HfPd2Ag (space group P4/mmm), neutral Ag vacancy, 32-atom cell, from the pure elements
functional: r²SCAN
formation energy E$_{f}$: 1.02 eV